Computed values

formula; case; method; remark; minimum Si–O bond length [Å]; max. Si-O bond distance [Å]; r(Si_ads–O_surf) [Å]; z coordinate relative to the highest non-hydrogen atom of the slab without adsorbate [Å]
α-cristobalite SiO2(101) surface with 4.9 single silanol groups per nm²; "Si atom (in C4H11O3Si; bonded to 3 O, and to O of the surface) of the adsorbed product of the step O-Si(OEt)3* + H2O → O-Si(OH)(OEt)2* + EtOH (earlier: Si(OEt)4 binds at O-H and loses OEt as EtOH), surface coverage 0.61 nm⁻²"; r2SCAN+rVV10; the product may have lower forms; 1.61; 1.64; 1.62; 1.1